compound & space group & system & observed & theory & remark & result \\
\hline
TiAl (11-20) surface & #187 & 8.6 Å slab & - & PET-OMAD-S (machine-learned potential) & - & surface formation energy 1.66 J m-2 \\
In2GaAl2P5 (010) surface & #8 & 6.0 Å slab & - & PET-OMAD-S (machine-learned potential) & - & surface formation energy 0.88 J m-2 \\
cubic BaF2 & - & Li_i^{0} center, simulation box of 24 atoms & - & GGA-PBEsol & - & total spin moment per cell 1 μ_B; largest atomic spin magnetic moment 0.077 μ_B \\
vacancy-ordered double perovskite Rb2TeCl6 (111) surface & #225 & 18.3 Å slab & - & r²SCAN & - & conduction band minimum below the vacuum level 3.47 eV \\
SnSiS2Te2 & #6 & sheet, 1 monolayer & - & PBE+D3(BJ) & - & density of electronic states g(E) within roughly 0.2 eV on either side of the Fermi level 0.346 states/eV per atom \\
In2Al5PAs6 & #8 & - & - & GGA-PBE & - & ΔE_f -0.42 eV atom⁻¹ \\
Cs2LiCl3 & P21/m & Te substituting for Cl (7-fold site), 1 in 12 & - & GGA-PBE & - & cell parameter a 4.269 Å; length of lattice vector b 8.173 Å; unit-cell edge length c 12.04 Å; average distance from the dopant site to its nearest neighbor 2.738 Å; volumetric strain based on volume per atom 4.534 % \\
W2B & #140 & Vac_W^{0} center, simulation box of 24 atoms & - & GGA-PBEsol & - & density of electronic states g(E) within roughly 0.4 eV on either side of the Fermi level 0.491 states/eV per atom \\
MnCoPtNi & - & (110) film, roughly 8 angstroms thick, using the ordered phase's crystallographic axes, outermost manganese atoms replaced by iron & - & GGA-PBEsol & - & calculated VBM–CBM gap 0.00 eV \\
In2AlP3 & Cc & - & - & HSE06@PBE & - & calculated minimum direct band gap 2.172 eV \\
AlGa3P4 & #111 & Ge_P center, +2.4% (001) epitaxial strain, dopant fraction 1/16 & - & GGA-PBEsol & - & cell parameter a 5.576 Å; unit-cell edge length c 5.349 Å; average distance from the dopant site to its 4 nearest neighbors 2.423 Å; volumetric strain based on volume per atom 0.444 % \\
MgNiF4 (100) surface & #65 & 9.9 Å slab & - & GGA-PBEsol & - & largest atomic spin magnetic moment 1.727 μ_B \\
Ga2AlSb3 (100) surface & #44 & 6.6 Å slab & - & MACE-MPA-0 (machine-learned potential) & - & surface formation energy 0.45 J m-2 \\
Li2AgPb & - & (110) film, thickness ~9 Å, Sb replacing the outermost Pb atoms & - & GGA-PBE & - & calculated VBM–CBM gap 0.00 eV \\
BaSrZrTiO6 & I-4 & (100) surface, 5.7 Å film & - & GGA-PBEsol & - & calculated VBM–CBM gap 3.62 eV \\
HfZrTi2N4 & #139 & Ta_Hf center, 1 of 4 replaced & - & GGA-PBE & - & density of electronic states g(E) within roughly 0.4 eV on either side of the Fermi level 0.419 states/eV per atom \\
GeSi3 & #160 & F_i^{0} center, 32-site supercell, μ_Si at the Si-rich limit & - & r²SCAN & doubtful: it includes the strain energy of another functional's geometry & E_f -1.34 eV \\
rock-salt ScC (001) surface & - & 4.6 Å slab & - & r²SCAN & - & density of electronic states g(E) within roughly 0.2 eV on either side of the Fermi level 1.176 states/eV per atom \\
SnSi4Ge5 & #8 & Ge_i^{0} center, simulation box of 30 atoms & - & SCAN & - & calculated widest gap in the density of states around E_F 0.255 eV; calculated energy gap between occupied and unoccupied states 0.255 eV \\
MnNiCl4 & - & sheet & - & GGA-PBE & - & conduction band minimum below the vacuum level 5.50 eV \\
GeCO4 & P1 & - & - & GGA-PBEsol & doubtful & hole conductivity effective mass (directional harmonic mean) 4.569 m_e \\
Ge3SSeTe (010) surface & #8 & 4.0 Å slab & - & RPBE & doubtful: it includes the strain energy of another functional's geometry & surface formation energy 0.04 J m-2 \\
zinc-blende SiGe (110) surface & - & H-terminated 9.9 Å slab & Si0.5Ge0.5 (alloy, amorphous): optical gap 1.43 eV (film, hydrogenated a-Si,Ge:H, about 50 at.% Ge, magnetron sputtered, Tauc plot) & HSE06@PBE & - & calculated VBM–CBM gap 1.70 eV \\
fcc Sc (111) surface & - & 8.1 Å slab & - & GGA-PBE & - & surface formation energy 1.19 J m-2 \\